Simulation summary

Task: estimate the r²SCAN+rVV10 result for I4/mcm SrS2(112) on I-42m Cu2HgSiTe4(110), fit 3.
Answer: ideal work of separation 0.791 J/m^2, shortest film–substrate distance 2.24 Å and interface dipole barrier -1.04 eV

Q: What does r²SCAN+rVV10 give for hexagonal Zn(0001) on a rhombohedral FeBO3(0001) substrate (remark: this method failed a lab check: work of separation)?
A: The ideal work of separation is 0.864 J/m^2.

Task: estimate the r²SCAN+rVV10 result for tetragonal Ba2ZnN2(001) on a cubic InP(100) substrate.
Answer: ideal work of separation 1.33 J/m^2, shortest film–substrate distance 2.13 Å and interface dipole barrier -2.84 eV

Task: estimate the r²SCAN+rVV10 result for P4/nmm ZrSiSe(001) on I4/mmm VNi3(001), fit 2.
Answer: ideal work of separation 1.88 J/m^2, shortest film–substrate distance 2.27 Å and work function of ZrSiSe minus that of VNi3 0.256 eV

Task: estimate the r²SCAN+rVV10 result for hexagonal CdS(10-10) on a cubic CaO(100) substrate.
Answer: ideal work of separation 0.651 J/m^2, shortest film–substrate distance 2.26 Å and interface dipole barrier 1.93 eV

Task: estimate the r²SCAN+rVV10 result for F-43m BP(110) on I4/m Ga2Te5(101).
Answer: ideal work of separation 1.08 J/m^2, shortest film–substrate distance 2.11 Å and interface dipole barrier 0.471 eV

Q: What does r²SCAN+rVV10 give for tetragonal AuI(001) on a tetragonal BaSe3(100) substrate?
A: The ideal work of separation is 0.230 J/m^2, the shortest film–substrate distance is 3.46 Å and the interface dipole barrier is -0.347 eV.

Q: What does r²SCAN+rVV10 give for trigonal CaMg2Sb2(0001) on a γ-AgI(111)B substrate?
A: The ideal work of separation is 0.701 J/m^2, the shortest film–substrate distance is 2.80 Å and the interface dipole barrier is -0.793 eV.

Task: estimate the r²SCAN+rVV10 result for rhombohedral NaNO3(10-11) on a hexagonal GaN(11-20) substrate.
Answer: ideal work of separation 0.582 J/m^2, shortest film–substrate distance 2.03 Å and interface dipole barrier -1.10 eV

Q: What does r²SCAN+rVV10 give for tetragonal SmSF(001) on a tetragonal CuGaSe2(110) substrate?
A: The ideal work of separation is 0.579 J/m^2, the shortest film–substrate distance is 2.28 Å and the interface dipole barrier is -0.0985 eV.

Task: estimate the r²SCAN+rVV10 result for cubic MgTe2(100) on a cubic CuI(110) substrate.
Answer: ideal work of separation 0.273 J/m^2, shortest film–substrate distance 2.53 Å and interface dipole barrier -0.00766 eV

Q: What does r²SCAN+rVV10 give for F-43m CdTe(110) on Cmc21 BaMgF4(010)?
A: The ideal work of separation is 0.177 J/m^2, the shortest film–substrate distance is 2.58 Å and the interface dipole barrier is 0.173 eV.

Task: estimate the r²SCAN+rVV10 result for NaF(001) covered by Pd(111) (remark: this method failed a lab check: a work of adhesion's change between two substrates).
Answer: ideal work of separation 0.500 J/m^2, work of adhesion (capped at twice the metal surface energy) 0.498 J/m^2 and contact angle θ 137 °

Q: What does r²SCAN+rVV10 give for I41/amd Mo2N(101) on Fddd TiSi2(111), fit 2?
A: The ideal work of separation is 4.95 J/m^2, the shortest film–substrate distance is 2.45 Å and the work function of Mo2N minus that of TiSi2 is -0.291 eV.

Task: estimate the r²SCAN+rVV10 result for orthorhombic CuTe(001) on a 6H SiC(0001)B substrate (remark: this method failed a lab check: work of separation).
Answer: ideal work of separation 0.616 J/m^2

Task: estimate the r²SCAN+rVV10 result for P42/mnm MgF2(100) on Pm-3m Mg3NF3(100).
Answer: ideal work of separation 0.847 J/m^2, shortest film–substrate distance 1.95 Å and interface dipole barrier 1.92 eV